compound & space group & system & theory & remark & result \\
\hline
HfWSi & Pnma & Bi atom occupying a Si lattice site (Bi(Si)), 1 out of 8 & MACE-MPA-0 (machine-learned potential) & - & substitution energy E_sub 3.7 eV \\
Sr2PbO4-type Cd2SnO4 & - & - & r2SCANh & - & calculated widest DOS gap near the Fermi level EF 1.891 eV; calculated E_gap (HOMO-LUMO) 1.891 eV \\
ZnIn2TiO6 & R3 & N atom occupying an O lattice site (N(O)) (3-fold site), 1 out of 24 & HSE12 & doubtful & calculated widest DOS gap near the Fermi level EF 2.903 eV \\
Pb5ZnS5Te & P1 & neutral S vacancy defect (v(S)) (site 1 of 5), supercell size: 24 atoms & r²SCAN & - & average outward displacement of the defect's nearest neighbors -0.081 Å; largest displacement of a host atom 0.529 Å \\